When a free-standing (001) film of 6 cation layers cut from monoclinic (P21/c) HfO2 (2×1 cell, bare, doped with 2 Nd for Hf and 1 O vacancy per 53 Å² cell, dopants in the middle layers) is calculated with r2SCAN+rVV10 (remark: not checked against measurements; the doped film is only metastable), the E_sol(Nd), hexagonal Nd2O3 consumed, monoclinic HfO2 released is 0.938 eV per Nd and the magnitude of the doping-induced change in the vacuum-level step is 0.59 eV.